Relaxed structures from a DFT study of a Si vacancy near the interface of HfO2/SiO2 on Si0.75Ge0.25(001) strained to Si

They can include metastable forms and reference structures, such as a clean host or a free molecule. Learned potentials proposed many of the starting structures, and made any amorphous part.

A periodic cell (Ge22H4Hf33O130Si99, net moment 2 μB), relaxed in HSE06:
288
Lattice="10.8885 0 0 0 10.8885 0 1.0626 -0.3853 38.1647" pbc="T T T"
O 2.859 2.68 0.109
O 8.322 8.096 0.161
Si 9.493 9.22 0.228
Si 4.051 3.786 0.258
Si 1.986 6.961 0.339
Si 4.057 9.318 0.312
Si 1.598 1.685 0.354
Si 7.212 6.947 0.421
Si 7.511 1.746 0.538
Si 9.147 3.513 0.543
Si 0.245 8.075 1.525
Ge 2.817 -0.008 1.572
Si 8.547 -0.002 1.674
Si 5.675 2.714 1.654
Si 3.053 5.388 1.697
Ge 5.592 8.134 1.655
Ge 0.081 2.694 1.811
Ge 8.299 5.344 1.755
Si 4.283 1.31 2.976
Si 9.818 6.724 2.976
Si 1.508 9.461 2.994
Ge 7.032 9.565 2.98
Ge 1.575 4.074 3.123
Si 4.335 6.734 3.106
Si 9.793 1.243 3.232
Si 6.917 4.045 3.157
Ge 8.392 8.094 4.345
Si 5.621 -0.003 4.384
Si 2.914 8.139 4.354
Ge 2.925 2.529 4.543
Si 8.35 2.672 4.451
Si 5.632 5.413 4.528
Si 0.206 5.455 4.468
Si 0.274 10.764 4.535
Si 4.276 9.499 5.703
Si 6.941 1.363 5.773
Si 4.254 4.047 5.819
Si 9.751 4.042 5.797
Si 1.556 6.841 5.758
Si 7.028 6.787 5.814
Si 9.692 9.472 5.769
Si 1.616 1.056 6.095
Ge 8.343 0.005 7.133
Si 5.61 2.715 7.132
Si 5.642 8.203 7.144
Si 0.228 2.669 7.208
Ge 2.896 5.468 7.155
Si 8.425 5.462 7.18
Ge 0.22 8.209 7.163
Ge 1.64 9.93 8.207
Si 9.672 1.406 8.546
Ge 6.942 4.134 8.51
Si 4.281 6.863 8.506
Si 6.987 9.545 8.544
Ge 4.242 1.399 8.559
Si 1.516 4.127 8.553
Si 9.732 6.845 8.576
Si 11.039 0.045 9.839
Ge 2.934 8.374 9.768
Si 5.687 0.047 9.915
Ge 8.307 2.757 9.946
Si 2.916 2.854 9.916
Si 5.593 5.514 9.913
Si 11.082 5.499 9.928
Si 8.352 8.21 9.915
Si 1.519 1.435 11.102
Si 1.554 6.942 11.213
Si 6.966 6.86 11.249
Si 4.35 9.605 11.246
Si 4.288 4.177 11.345
Si 9.683 4.165 11.261
Si 9.695 9.586 11.297
Si 6.971 1.388 11.382
Ge 2.939 0.153 12.47
Ge 11.029 2.699 12.519
Si 2.957 5.646 12.63
Si 11.079 8.232 12.637
Si 5.629 2.779 12.74
Ge 8.31 5.517 12.67
Ge 5.656 8.218 12.707
Si 8.328 0.015 12.75
Ge 1.545 4.157 13.812
Si 1.629 9.642 13.839
Si 4.256 1.379 14.045
Si 9.739 1.355 14.034
Si 9.723 6.9 14.039
Si 6.962 4.141 14.133
Si 4.217 6.956 14.163
Ge 7.015 9.562 14.3
Si 2.611 2.573 15.179
Si 10.888 5.254 15.186
Si 0.529 0.228 15.256
Si 8.685 3.003 15.291
Si 3.243 8.819 15.314
Si 5.825 5.794 15.424
Si 5.038 10.464 15.354
Si 8.235 7.875 15.597
O 1.523 1.457 15.667
O 9.792 4.138 15.742
O 7.045 6.792 15.843
H 0.755 5.85 16.306
O 3.022 3.353 16.54
O 8.156 2.235 16.634
O 11.194 10.308 16.671
H 5.288 0 16.761
O 2.464 8.698 16.786
O 5.13 5.432 16.853
O 8.878 8.1 17.099
Si 1.268 9.412 17.64
O 6.455 3.555 18.046
Si 7.851 2.742 18.139
Si 2.569 3.418 18.088
O 1.054 4.023 18.217
O 10.034 5.954 18.157
Si 5.306 4.67 18.257
Si 9.778 7.542 18.338
O 11.203 8.303 18.332
O 9.21 3.514 18.613
O 2.646 1.941 18.711
O 3.813 4.243 18.753
Si 10.488 4.527 18.792
O 1.955 10.301 18.804
O 7.476 1.52 19.105
O 5.935 5.582 19.44
Si 2.05 0.789 19.653
O 9.017 7.784 19.778
O 11.435 1.282 20.037
O 6.655 10.098 20.124
Si 7.524 0.568 20.397
O 10.698 4.739 20.367
O 9.114 0.268 20.608
O 2.919 0.61 20.997
Si 6.37 5.198 20.955
Si 10.381 1.04 21.21
O 7.809 4.542 21.238
Si 9.187 8 21.379
Hf 5.989 8.81 21.443
O 5.264 4.176 21.588
O 6.365 6.669 21.658
O 7.054 1.23 21.786
O 3.237 5.776 21.828
O 10.345 8.953 21.786
Hf 9.7 4.472 21.981
O 4.151 8.24 22.046
O 10.025 2.422 22.055
O 9.3 6.582 22.217
O 7.838 8.569 22.192
O 2.842 3.164 22.325
O 1.554 7.723 22.308
Si 3.875 4.386 22.351
O 11.042 0.289 22.486
Si 3.012 7.203 22.533
O 5.412 10.265 22.731
Hf 3.126 1.049 22.912
O 11.268 4.811 23.307
Hf 0.696 9.248 23.291
O 2.594 9.978 23.433
Hf 7.564 6.64 23.482
Hf 6.572 0.855 23.677
O 4.875 1.934 23.731
O 1.582 1.828 23.874
O 3.831 4.613 24.005
O 6.462 5.013 23.987
Hf 10.432 1.551 24.105
O 8.845 4.871 24.1
O 8.401 1.988 24.161
O 3.34 7.222 24.205
O 5.872 7.609 24.215
Hf 1.838 3.837 24.334
Hf 4.439 9.203 24.287
O 11.456 7.834 24.82
Hf 10.416 6.038 24.886
O 8.718 7.438 24.943
O 10.641 10.62 24.893
O 6.221 10.157 25.047
O 3.712 0.322 25.242
Hf 7.491 3.61 25.177
Hf 5.035 5.919 25.155
O 11 3.063 25.418
O 1.367 5.487 25.613
O 6.566 1.679 25.68
Hf 4.529 2.18 25.868
O 2.708 3.008 26.048
O 5.576 4.005 26.093
Hf 2.151 7.315 26.172
O 3.706 8.77 26.188
O 6.694 6.261 26.496
O 3.745 6.021 26.671
O 8.612 9.759 26.681
O 9.78 5.99 26.764
Hf 6.828 -0.254 26.91
Hf 8.298 7.57 26.945
Hf 10.531 10.425 26.949
O 1.462 0.767 27.024
O 1.279 9.114 27.039
O 7.979 3.743 27.074
Hf 3.022 10.462 27.083
O 9.932 1.45 27.207
Hf 0.935 2.704 27.318
O 4.693 0.893 27.514
O 6.507 8.818 27.727
Hf 6.506 4.907 28.062
O 1.936 6.89 28.229
O 9.97 7.917 28.189
O 7.26 1.128 28.338
O 10.383 3.903 28.363
Hf 8.87 2.487 28.544
O 2.24 3.771 28.482
O 4.907 3.668 28.636
Hf 3.373 5.459 28.656
O 8.022 6.159 28.712
Hf 9.954 5.846 28.909
O 5.212 6.388 29.008
O 2.772 9.7 29.045
O 10.623 10.315 29.029
Hf 0.827 8.496 29.141
Hf 5.595 1.867 29.365
O 0.919 1.855 29.529
O 7.295 3.448 29.576
Hf 5.771 8.323 29.559
O 5.405 10.468 29.815
O 3.731 1.49 30.063
O 11.063 6.917 30.276
O 9.262 1.847 30.43
Hf 2.359 2.954 30.364
O 2.893 5.088 30.54
O 7.38 8.198 30.545
Hf 10.892 0.466 30.747
Hf 3.613 10.348 30.695
O 9.545 4.617 30.929
O 0.895 9.335 31.049
O 4.422 8.466 31.071
O 5.859 2.465 31.414
Hf 7.93 3.212 31.566
O 1.947 0.816 31.768
O 1.071 3.66 31.833
Si 10.589 4.464 32.141
Si 7.718 8.387 32.111
O 3.52 3.366 32.225
O 7.076 4.894 32.254
Hf 11.164 7.838 32.309
O 9.885 0.076 32.444
O 2.405 7.188 32.433
O 9.177 7.824 32.367
O 7.473 9.929 32.496
Hf 2.523 5.161 32.624
Si 4.833 2.569 32.682
O 7.823 1.683 32.807
O 11.248 5.784 32.78
O 6.516 7.565 32.927
O 3.213 9.81 32.874
O 4.248 1.09 33.041
Si 8.42 0.224 33.099
O 4.741 5.928 33.112
Hf 4.06 7.926 33.141
Si 2.741 0.444 33.159
O 9.787 3.554 33.253
Si 6.388 5.916 33.26
O 5.429 3.268 34.029
O 11.197 8.674 34.11
O 1.92 0.75 34.475
O 2.452 5.162 34.584
O 8.28 0.034 34.722
O 7.199 5.812 34.671
Si 9.994 3.393 34.911
O 3.435 7.562 35.001
O 11.519 2.847 35.258
O 8.81 2.458 35.448
O 9.277 7.418 35.422
O 3.493 2.478 35.514
O 9.638 4.865 35.457
Si 10.773 8.09 35.542
Si 1.959 1.911 35.615
Si 5.117 2.738 35.556
Si 8.496 6.019 35.637
Si 2.457 6.4 35.62
Si 7.822 1.197 35.742
O 6.211 1.521 35.682
O 11.843 6.937 35.899
O 5.444 3.717 36.821
O 10.827 9.153 36.799
O 1.86 1.209 37.07
O 2.843 5.8 37.087
O 7.87 5.949 37.131
O 8.132 0.733 37.248
H 5.74 9.495 37.249
H 10.707 3.539 37.382
O 4.026 7.801 38.051

A periodic cell (Ge22H4Hf33O130Si99), relaxed in HSE06:
288
Lattice="10.8885 0 0 0 10.8885 0 1.0626 -0.3853 38.1647" pbc="T T T"
O 2.847 2.718 0.129
O 8.311 8.108 0.18
Si 9.48 9.234 0.242
Si 4.047 3.815 0.275
Si 1.975 6.975 0.348
Si 4.043 9.333 0.315
Si 1.597 1.706 0.363
Si 7.203 6.956 0.432
Si 7.502 1.76 0.547
Si 9.143 3.522 0.552
Si 0.24 8.091 1.539
Ge 2.817 0.011 1.583
Si 8.53 0.013 1.694
Si 5.667 2.729 1.665
Si 3.041 5.419 1.729
Ge 5.572 8.148 1.663
Ge 0.076 2.7 1.82
Ge 8.294 5.355 1.762
Si 4.272 1.33 2.992
Si 9.814 6.732 2.98
Si 1.499 9.489 3.009
Ge 7.012 9.565 2.993
Ge 1.581 4.064 3.141
Si 4.325 6.779 3.147
Si 9.793 1.249 3.242
Si 6.909 4.063 3.163
Ge 8.377 8.098 4.348
Si 5.628 0.045 4.412
Si 8.356 2.689 4.445
Si 2.888 8.197 4.421
Si 5.614 5.422 4.539
Si 0.208 5.458 4.464
Ge 2.909 2.513 4.585
Si 0.266 10.777 4.559
Si 6.966 1.398 5.79
Si 4.266 4.035 5.831
Si 9.758 4.045 5.793
Si 1.542 6.833 5.776
Si 7.025 6.783 5.814
Si 4.357 9.507 5.753
Si 9.681 9.461 5.766
Si 1.625 0.997 6.171
Ge 8.344 -0.002 7.132
Si 0.224 2.665 7.213
Si 5.631 2.725 7.162
Si 8.419 5.449 7.185
Ge 2.897 5.455 7.153
Si 5.67 8.188 7.202
Ge 11.039 8.152 7.171
Ge 1.57 9.872 8.126
Ge 4.196 1.238 8.304
Si 9.678 1.391 8.546
Ge 6.959 4.127 8.514
Si 4.275 6.84 8.518
Si 1.537 4.093 8.552
Si 9.712 6.794 8.593
Si 7.014 9.544 8.575
Ge 2.921 8.382 9.736
Si 11.04 0.01 9.825
Si 2.97 2.748 9.811
Si 5.667 0.082 9.857
Si 5.597 5.49 9.917
Si 11.1 5.467 9.929
Si 8.36 8.182 9.93
Ge 8.316 2.742 9.95
Si 1.544 1.407 11.056
Si 1.563 6.929 11.194
Si 4.36 9.611 11.199
Si 4.282 4.109 11.294
Si 9.696 4.142 11.26
Si 6.963 6.838 11.253
Si 9.704 9.562 11.296
Si 6.969 1.364 11.362
Ge 2.945 0.132 12.451
Ge 11.053 2.668 12.494
Si 2.967 5.607 12.588
Si 11.09 8.21 12.631
Si 8.329 -0.003 12.735
Si 5.635 2.757 12.724
Ge 8.315 5.496 12.668
Ge 5.647 8.213 12.682
Ge 1.556 4.135 13.789
Si 1.638 9.625 13.827
Si 9.752 1.333 14.013
Si 4.261 1.358 14.029
Si 9.732 6.88 14.032
Si 6.965 4.116 14.126
Si 4.219 6.931 14.133
Ge 7.017 9.542 14.28
Si 0.537 0.213 15.243
Si 2.619 2.557 15.165
Si 10.9 5.23 15.169
Si 8.696 2.98 15.277
Si 3.246 8.795 15.299
Si 5.04 10.442 15.338
Si 5.828 5.779 15.408
Si 8.239 7.859 15.586
O 1.527 1.445 15.653
O 9.803 4.116 15.726
O 7.051 6.775 15.827
H 0.772 5.819 16.289
O 3.026 3.34 16.527
O 8.179 2.211 16.627
H 5.289 -0.027 16.747
O 11.204 10.297 16.661
O 5.129 5.432 16.841
O 2.471 8.684 16.776
O 8.879 8.087 17.09
Si 1.276 9.4 17.63
O 6.467 3.551 18.007
Si 7.861 2.734 18.123
Si 2.576 3.406 18.076
O 10.044 5.947 18.147
O 1.062 4.014 18.214
Si 5.316 4.659 18.238
Si 9.784 7.534 18.328
O 11.208 8.296 18.323
O 9.215 3.51 18.602
O 2.649 1.928 18.698
O 3.825 4.225 18.74
Si 10.495 4.52 18.783
O 1.96 10.289 18.799
O 7.473 1.53 19.107
O 5.946 5.561 19.429
Si 2.053 0.779 19.645
O 9.026 7.777 19.772
O 11.438 1.274 20.033
O 6.656 10.101 20.123
Si 7.524 0.572 20.395
O 10.699 4.733 20.36
O 9.114 0.27 20.605
Si 6.371 5.193 20.95
O 2.921 0.608 20.992
Si 10.385 1.039 21.206
O 7.81 4.54 21.244
Si 9.19 7.997 21.373
Hf 5.99 8.811 21.439
O 5.263 4.175 21.587
O 6.362 6.666 21.649
O 7.056 1.231 21.786
O 3.238 5.778 21.829
O 10.345 8.954 21.786
Hf 9.703 4.472 21.976
O 4.151 8.243 22.046
O 10.029 2.421 22.052
O 9.303 6.581 22.214
O 7.839 8.564 22.184
O 2.841 3.166 22.324
O 1.555 7.725 22.31
Si 3.876 4.387 22.351
O 11.045 0.29 22.485
Si 3.013 7.206 22.534
O 5.417 10.263 22.732
Hf 3.123 1.053 22.906
O 11.267 4.812 23.307
Hf 0.696 9.25 23.291
O 2.595 9.981 23.433
Hf 7.564 6.638 23.475
Hf 6.572 0.858 23.676
O 4.873 1.932 23.729
O 1.582 1.832 23.874
O 3.832 4.613 24.006
O 6.461 5.015 23.99
Hf 10.433 1.555 24.103
O 8.845 4.872 24.1
O 8.401 1.991 24.161
O 3.341 7.224 24.206
O 5.873 7.61 24.211
Hf 1.837 3.84 24.335
Hf 4.44 9.206 24.287
O 11.455 7.839 24.821
Hf 10.415 6.041 24.885
O 8.714 7.439 24.94
O 10.641 10.626 24.895
O 6.219 10.161 25.05
O 3.71 0.325 25.246
Hf 7.492 3.614 25.179
Hf 5.035 5.923 25.156
O 11 3.065 25.42
O 1.365 5.491 25.613
O 6.564 1.684 25.679
Hf 4.527 2.184 25.867
O 2.706 3.013 26.051
O 5.575 4.009 26.096
Hf 2.149 7.319 26.174
O 3.704 8.773 26.188
O 6.69 6.268 26.499
O 3.744 6.025 26.673
O 8.612 9.764 26.681
O 9.779 5.997 26.764
Hf 6.829 -0.247 26.912
Hf 8.297 7.575 26.943
O 1.461 0.773 27.031
O 1.278 9.12 27.042
Hf 10.53 10.431 26.951
O 7.978 3.75 27.076
Hf 3.022 10.466 27.084
O 9.932 1.456 27.213
Hf 0.934 2.71 27.321
O 4.691 0.902 27.517
O 6.505 8.827 27.732
Hf 6.504 4.914 28.064
O 1.931 6.894 28.232
O 9.97 7.924 28.189
O 7.257 1.137 28.341
O 10.382 3.911 28.366
Hf 8.869 2.494 28.548
O 2.239 3.777 28.487
O 4.905 3.678 28.641
Hf 3.372 5.465 28.66
O 8.022 6.166 28.713
Hf 9.954 5.855 28.91
O 5.21 6.397 29.012
O 2.773 9.705 29.049
O 10.621 10.322 29.034
Hf 0.826 8.504 29.145
Hf 5.592 1.875 29.369
O 0.917 1.863 29.536
O 7.293 3.456 29.579
Hf 5.768 8.332 29.564
O 5.402 10.478 29.821
O 3.728 1.5 30.069
O 11.059 6.928 30.282
O 9.259 1.854 30.434
Hf 2.356 2.963 30.371
O 2.889 5.098 30.545
O 7.377 8.208 30.552
Hf 3.609 10.357 30.699
Hf 10.889 0.475 30.751
O 9.543 4.625 30.936
O 4.421 8.477 31.079
O 0.895 9.345 31.055
O 5.856 2.477 31.421
Hf 7.927 3.224 31.569
O 1.947 0.827 31.775
O 1.069 3.671 31.842
Si 10.587 4.475 32.148
Si 7.715 8.399 32.117
O 3.519 3.378 32.232
O 7.074 4.905 32.26
Hf 11.162 7.85 32.316
O 2.402 7.201 32.441
O 9.175 7.837 32.374
O 9.884 0.087 32.451
O 7.471 9.942 32.503
Hf 2.521 5.173 32.63
Si 4.832 2.583 32.69
O 7.823 1.696 32.814
O 11.245 5.797 32.786
O 6.515 7.576 32.935
O 3.213 9.823 32.883
Si 8.418 0.236 33.106
O 4.248 1.104 33.051
O 4.738 5.94 33.119
Hf 4.057 7.938 33.148
Si 2.741 0.458 33.165
O 9.787 3.568 33.266
Si 6.386 5.927 33.266
O 5.428 3.284 34.038
O 11.193 8.684 34.12
O 1.92 0.768 34.482
O 2.446 5.176 34.591
O 8.275 0.048 34.729
O 7.197 5.823 34.678
Si 9.994 3.408 34.922
O 3.433 7.573 35.009
O 11.519 2.863 35.27
O 9.273 7.43 35.434
O 3.494 2.497 35.525
O 8.811 2.47 35.458
O 9.633 4.878 35.472
Si 1.961 1.928 35.622
Si 5.117 2.759 35.567
Si 8.49 6.032 35.646
Si 2.454 6.412 35.628
Si 10.768 8.103 35.553
O 6.211 1.542 35.695
Si 7.821 1.212 35.75
O 11.841 6.953 35.913
O 5.44 3.738 36.835
O 10.816 9.165 36.814
O 1.866 1.222 37.076
O 2.839 5.811 37.097
O 7.859 5.967 37.14
O 8.13 0.745 37.257
H 5.731 9.506 37.253
H 10.703 3.548 37.392
O 4.01 7.819 38.057

A periodic cell (Ge22H4Hf33O130Si99, charge -1, net moment 1 μB), relaxed in HSE06:
288
Lattice="10.8885 0 0 0 10.8885 0 1.0626 -0.3853 38.1647" pbc="T T T"
O 2.881 2.676 0.088
O 8.337 8.099 0.149
Si 4.068 3.784 0.273
Si 9.51 9.221 0.25
Si 4.059 9.324 0.322
Si 1.618 1.687 0.371
Si 2 6.964 0.362
Si 7.224 6.955 0.436
Si 7.538 1.745 0.566
Si 9.169 3.511 0.565
Ge 2.829 -0.005 1.594
Si 0.262 8.08 1.552
Si 8.586 0.001 1.707
Si 5.692 2.71 1.667
Si 3.066 5.385 1.709
Ge 5.602 8.149 1.661
Ge 0.106 2.694 1.833
Ge 8.314 5.349 1.762
Si 4.291 1.322 2.999
Si 9.831 6.722 2.993
Si 1.515 9.476 3.028
Ge 7.046 9.573 2.991
Si 4.348 6.742 3.111
Si 6.94 4.043 3.167
Ge 1.61 4.056 3.154
Si 9.856 1.228 3.278
Si 5.637 0.007 4.393
Si 2.92 8.136 4.367
Ge 8.405 8.104 4.351
Si 8.379 2.662 4.456
Si 0.222 5.441 4.472
Si 5.649 5.422 4.524
Ge 2.932 2.505 4.6
Si 0.363 10.792 4.632
Si 4.294 9.499 5.703
Si 6.947 1.385 5.784
Si 9.789 4.012 5.812
Si 4.281 4.057 5.815
Si 1.549 6.837 5.768
Si 7.047 6.784 5.817
Si 9.709 9.48 5.769
Si 1.782 0.971 6.313
Ge 8.342 0.005 7.127
Si 5.649 8.194 7.142
Si 0.27 2.638 7.233
Si 5.613 2.73 7.157
Si 8.429 5.433 7.175
Ge 2.895 5.459 7.151
Ge 11.046 8.151 7.177
Ge 1.543 9.87 8.181
Ge 4.054 1.339 8.285
Ge 6.938 4.139 8.505
Si 4.266 6.868 8.501
Si 6.957 9.569 8.539
Si 9.668 1.403 8.55
Si 1.509 4.136 8.568
Si 9.681 6.819 8.585
Ge 2.894 8.379 9.742
Si 11.009 0.02 9.841
Si 5.576 0.107 9.796
Si 2.943 2.828 9.851
Ge 8.29 2.754 9.94
Si 5.577 5.515 9.903
Si 11.059 5.501 9.933
Si 8.316 8.222 9.909
Si 1.516 1.438 11.056
Si 1.535 6.946 11.204
Si 6.941 6.864 11.241
Si 4.328 9.627 11.188
Si 6.905 1.375 11.321
Si 4.261 4.165 11.315
Si 9.666 4.156 11.257
Si 9.661 9.587 11.299
Ge 2.917 0.154 12.439
Ge 11.025 2.688 12.495
Si 2.938 5.639 12.608
Si 11.057 8.236 12.629
Si 8.277 0.023 12.72
Si 5.607 2.779 12.713
Ge 8.291 5.52 12.656
Ge 5.624 8.237 12.674
Ge 1.528 4.153 13.796
Si 1.61 9.651 13.823
Si 4.232 1.379 14.019
Si 9.712 1.355 14.004
Si 9.705 6.9 14.03
Si 6.941 4.139 14.113
Si 4.196 6.961 14.138
Ge 6.988 9.566 14.279
Si 0.505 0.236 15.236
Si 2.59 2.57 15.16
Si 10.87 5.249 15.168
Si 8.668 3.006 15.268
Si 3.223 8.823 15.293
Si 5.012 10.468 15.335
Si 5.809 5.799 15.399
Si 8.212 7.88 15.579
O 1.492 1.468 15.667
O 9.774 4.136 15.741
O 7.026 6.795 15.842
H 0.734 5.842 16.294
O 3.017 3.342 16.531
O 8.144 2.241 16.625
H 5.257 0.001 16.746
O 11.174 10.318 16.662
O 5.125 5.429 16.841
O 2.446 8.702 16.776
O 8.854 8.1 17.095
Si 1.25 9.419 17.619
Si 7.847 2.744 18.125
Si 2.564 3.42 18.072
O 6.447 3.553 18.065
O 1.048 4.025 18.215
Si 5.298 4.673 18.242
O 10.025 5.961 18.164
Si 9.763 7.55 18.323
O 11.185 8.316 18.327
O 9.203 3.517 18.613
O 2.639 1.948 18.716
O 3.805 4.246 18.745
Si 10.482 4.529 18.779
O 1.937 10.303 18.796
O 7.486 1.521 19.102
O 5.922 5.586 19.436
Si 2.038 0.789 19.64
O 9.011 7.791 19.779
O 11.425 1.285 20.039
O 6.651 10.104 20.129
Si 7.52 0.576 20.395
O 10.693 4.735 20.361
O 9.106 0.266 20.628
Si 6.364 5.2 20.945
O 2.906 0.609 20.991
Si 10.378 1.042 21.213
O 7.804 4.548 21.241
Si 9.184 8.001 21.375
Hf 5.989 8.808 21.437
O 5.261 4.178 21.589
O 6.358 6.668 21.658
O 7.043 1.24 21.783
O 3.234 5.78 21.832
O 10.338 8.953 21.801
Hf 9.699 4.475 21.971
O 10.023 2.423 22.062
O 4.151 8.244 22.056
O 9.299 6.583 22.218
O 7.833 8.566 22.192
O 2.838 3.168 22.325
O 1.553 7.727 22.314
Si 3.873 4.389 22.35
O 11.045 0.292 22.49
Si 3.01 7.206 22.539
O 5.416 10.261 22.732
Hf 3.119 1.052 22.898
O 11.265 4.81 23.309
Hf 0.694 9.252 23.296
O 2.595 9.983 23.436
Hf 7.562 6.636 23.478
Hf 6.57 0.857 23.672
O 4.869 1.928 23.73
O 1.583 1.83 23.876
O 3.831 4.614 24.006
O 6.46 5.011 23.991
Hf 10.432 1.554 24.108
O 8.843 4.871 24.104
O 8.4 1.986 24.164
O 3.339 7.223 24.21
O 5.872 7.606 24.22
Hf 1.836 3.838 24.335
Hf 4.441 9.205 24.288
O 11.455 7.838 24.826
Hf 10.415 6.04 24.886
O 8.715 7.437 24.943
O 10.643 10.624 24.898
O 6.225 10.157 25.048
Hf 7.491 3.611 25.18
Hf 5.036 5.918 25.16
O 3.716 0.317 25.253
O 11.003 3.063 25.423
O 1.366 5.489 25.613
O 6.564 1.68 25.678
Hf 4.527 2.176 25.868
O 2.709 3.009 26.05
O 5.576 4.003 26.096
Hf 2.152 7.315 26.176
O 3.708 8.767 26.192
O 6.695 6.26 26.501
O 3.745 6.019 26.674
O 8.616 9.76 26.684
O 9.782 5.994 26.766
Hf 6.83 -0.251 26.911
Hf 8.301 7.57 26.947
O 1.467 0.767 27.03
O 1.283 9.115 27.045
Hf 10.534 10.425 26.955
O 7.982 3.744 27.076
Hf 3.027 10.459 27.092
O 9.938 1.451 27.214
Hf 0.941 2.704 27.325
O 4.698 0.894 27.519
O 6.508 8.823 27.73
Hf 6.511 4.908 28.068
O 1.941 6.893 28.234
O 9.973 7.92 28.192
O 7.265 1.132 28.338
O 10.388 3.906 28.364
O 2.246 3.773 28.485
Hf 8.876 2.489 28.551
O 4.913 3.673 28.644
Hf 3.378 5.461 28.664
O 8.026 6.162 28.715
Hf 9.959 5.848 28.916
O 5.217 6.392 29.012
O 10.628 10.317 29.035
O 2.778 9.703 29.056
Hf 0.83 8.497 29.15
Hf 5.602 1.87 29.373
O 0.925 1.859 29.532
O 7.304 3.452 29.58
Hf 5.777 8.327 29.567
O 5.415 10.476 29.822
O 3.736 1.494 30.064
O 11.07 6.916 30.277
O 9.27 1.848 30.432
Hf 2.365 2.957 30.372
O 2.899 5.088 30.545
O 7.387 8.205 30.551
Hf 3.623 10.353 30.706
Hf 10.9 0.468 30.755
O 9.556 4.62 30.931
O 4.43 8.472 31.075
O 0.895 9.335 31.056
O 5.866 2.469 31.416
Hf 7.938 3.216 31.578
O 1.953 0.816 31.77
O 1.078 3.66 31.84
Si 10.596 4.466 32.148
Si 7.727 8.388 32.118
O 3.53 3.366 32.229
O 7.082 4.898 32.255
Hf 11.174 7.841 32.329
O 9.893 0.082 32.449
O 2.414 7.188 32.438
O 9.186 7.822 32.364
O 7.485 9.93 32.505
Hf 2.533 5.161 32.64
Si 4.842 2.568 32.69
O 7.829 1.681 32.805
O 11.257 5.786 32.784
O 6.525 7.566 32.931
O 3.214 9.809 32.876
O 4.255 1.083 33.025
Si 8.429 0.226 33.113
O 4.75 5.929 33.117
Si 2.746 0.445 33.165
Hf 4.066 7.926 33.156
O 9.79 3.557 33.257
Si 6.398 5.917 33.27
O 5.443 3.259 34.034
O 11.199 8.683 34.117
O 1.927 0.753 34.479
O 2.467 5.167 34.592
O 8.291 0.038 34.731
O 7.212 5.814 34.674
Si 10.005 3.396 34.923
O 3.442 7.563 35.004
O 11.533 2.85 35.25
O 8.819 2.459 35.445
O 9.285 7.424 35.416
O 3.507 2.477 35.5
O 9.648 4.871 35.456
Si 1.972 1.913 35.628
Si 5.132 2.737 35.571
Si 2.465 6.401 35.638
Si 10.778 8.097 35.557
O 6.228 1.518 35.689
Si 8.506 6.025 35.651
Si 7.839 1.197 35.765
O 11.846 6.934 35.882
O 5.459 3.722 36.823
O 10.846 9.154 36.81
O 1.876 1.214 37.076
O 2.844 5.808 37.099
O 7.88 5.957 37.137
O 8.164 0.735 37.263
H 5.732 9.504 37.252
H 10.72 3.518 37.392
O 4.036 7.801 38.047
